Simulation summary

DFT-r2SCAN run on interstitial H near the interface of SiO2 on 4H-SiC(11-20), 0.1 Å into the amorphous SiO2 from interface 1, bonded to 1 C at charge +1, bonded to 2 Si at charge -1 (remark: one site in one model; its depth differs with its charge; the same calculation in HSE06 missed its lab check) finished: effective correlation energy U_eff at charge state 0 = 0.64 eV